Simulation summary

Calculations on La at the coincidence interface of Cu(111) with bcc Ta(110) (one solute atom per 0.78 nm², matched at 14:10 surface cells, rotated by 10.2°, Ta strained by 3.1% and -2.7%) with r²SCAN (remark: not checked against measurements; an idealized interface, with no sites tried inside the Ta; the conductor would break within itself first) yield an energy change on moving the solute from a substitutional site in bulk copper to the tantalum fracture surface (negative if bound) of -3.02 eV.

With r²SCAN, we obtain for Mg at the coincidence interface of Cu(111) with N-terminated wurtzite AlN(000-1) (one solute atom per 0.72 nm², matched at 13:9 surface cells, rotated by 13.9°, AlN strained by -2.2% and -2.2%) (remark: not checked against measurements; an idealized interface, with no sites tried inside the AlN; the cell's two interfaces act on each other across the thin layer; the fracture surfaces are metastable; the conductor would break within itself first) a surface segregation energy, substitutional solute in bulk Cu to the Cu fracture surface, negative if bound of -1.07 eV.

With r²SCAN, we obtain for Ge at the Cu(111)/3C-SiC(111) coincidence interface with Si-terminated SiC (area per solute 0.72 nm², supercell with 13:9 surface cells, rotation angle 13.9°, in-plane strains in SiC of -1.4% and -1.4%) (remark: not checked against measurements; an idealized interface, with no sites tried inside the SiC; the conductor would break within itself first) a surface segregation energy, substitutional solute in bulk Cu to the Cu fracture surface, negative if bound of -0.83 eV.

Calculations on interfacial Na in the Cu(111)/Si<sub>3</sub>N<sub>4</sub>(0001) coincidence interface (beta polymorph of Si<sub>3</sub>N<sub>4</sub>) (area per solute 0.50 nm², supercell with 9:1 surface cells, rotation angle 0°, in-plane strains in Si<sub>3</sub>N<sub>4</sub> of -0.3% and -0.3%) with r²SCAN (remark: not checked against measurements; an idealized interface, with no sites tried inside the Si3N4; may not be fully relaxed; the conductor would break within itself first; the fracture surfaces are metastable) yield a surface segregation energy, substitutional solute in bulk Cu to the Cu fracture surface, negative if bound of -2.96 eV.